Crystal	Space group	System	Method	Remark	Result
amorphous indium gallium zinc oxide with an atomic ratio of In:Ga:Zn = 1:3:6	-	Zn atom (neighbours O at 1.90, 1.96 and 1.98 Å; nearest metal Zn at 2.69 Å; 1.9 Å from the defect) at an O vacancy holding one H (charge 0; as H on metal; the missing O was bonded to 1 Ga and 3 Zn; nearest metals Zn at 1.5 Å, Zn at 1.9 Å, Zn at 2.3 Å, Ga at 2.5 Å and In at 3.6 Å)	r²SCAN	not checked against measurements; a learned potential made the glass; it may ionize in a larger cell; the isotropic part lacks core polarization; this form is never the stable one in HSE06	a_iso(⁶⁷Zn) 237 MHz; smallest-magnitude principal component of the zinc-67 hyperfine interaction 224 MHz; ⁶⁷Zn hyperfine coupling Ayy (intermediate-magnitude principal value) 228 MHz; principal ⁶⁷Zn hyperfine coupling constant of largest magnitude 260 MHz
corundum (Al₂O₃)	-	interstitial palladium (Pdᵢ) diffusion, path: the lowest for long-range travel, charge +2	HSE	a change of spin could lower the barrier; the supercell may bias an open shell's anisotropy; not checked against measurements	minimum eigenvalue of ΔPij = Pij(saddle) − ⟨Pij(ground state)⟩, averaged over orientations, P being the elastic dipole tensor (positive for expansion) -3.6 eV; intermediate principal component of the activation elastic dipole, saddle point minus orientation-averaged ground state (positive if it expands the crystal) 7.6 eV; largest principal value of the saddle-point elastic dipole tensor relative to the orientationally averaged ground-state dipole tensor (positive for lattice expansion) 17.4 eV
reaction H₂* + I* → HI* + H* on Si-terminated HfSi(210) (axes b < c < a)	-	-	r²SCAN+rVV10//rev-vdW-DF2	not checked against measurements	reaction energy for separately adsorbed reactants and products 1.29 eV
α-cristobalite SiO2(101) with 4.9 single silanols per nm²	-	band of the Hf-O stretch of OH bonded to Hf (mixed with the motion of the slab's own bonds; the highest in wavenumber of 3 such; one mode per cell) at the reacting site before the step Hf-O-H* + InMe3 → Hf-O-InMe2* + CH4 (earlier: HfCl4 binds at O-H and loses Cl as HCl, then H2O replaces the grafted group's Cl with OH, releasing HCl (three times)), 1.6 nm² cell	GGA-PBEsol	-	mean bond length ⟨r⟩ of the stretching bonds 1.915 angstrom
GeS₂ in the amorphous state	-	one CO2 molecule, at one cell's bottleneck, centred 1.87 Å from the nearest atom of the undisturbed glass, closest contact O to S 2.87 Å	r²SCAN on r²SCAN+rVV10 geometries	not checked against measurements; a learned potential made the glass; a structure isn't fully relaxed	ETS − E_min for diffusion (TS: highest point of the easiest path through the glass, min: lowest-energy site) 0.76 eV
Si	-	complex of an iron interstitial and a substitutional gold atom, charge -1, spin 2, about Cs symmetry, nucleus: Si with 4 Si at 2.33 to 2.36 Å, 4.74 Å from the atom with the most spin, mean of 2 alike	HSE	the ground state is unsure	Voronoi atomic spin population ρ 0.041 electrons; atomic s spin population ρs (PAW sphere) 0.005 electrons; integrated p spin density inside the atomic PAW sphere 0.017 electrons; atomic d spin population ρd (PAW sphere) 0.001 electrons
amorphous In-Zn mixed oxide with a molar In-to-Zn ratio of 2:1	-	O atom (bonded to 3 In and 1 Zn; 2.91 Å from the defect) at an O vacancy holding one H (charge +1; as H on metal; the missing O was bonded to 3 In and 1 Zn; nearest metals In at 2.1 Å, In at 2.2 Å, In at 2.5 Å, Zn at 2.7 Å and In at 3.6 Å)	r²SCAN	such values missed their lab check; a learned potential made the glass; includes a lasting rearrangement of the glass; the sign means little, as η is near 1	¹⁷O QCC (C_Q) 2.49 MHz; ηQ 0.98
4H-SiC	P63mc	interstitial Ir, 4H polytype, charge 0, spin 1/2, about C1 symmetry, nucleus: C with 3 Si at 1.77 to 2.08 Å and 1 Ir at 1.93 Å, with the most spin	DD-PBE0 on HSE06 geometries	-	isotropic HFCC for ¹³C 42.2 MHz; b(¹³C) (where A∥ = a + 2b) 32.2 MHz; Voronoi atomic spin population ρ 0.344 electrons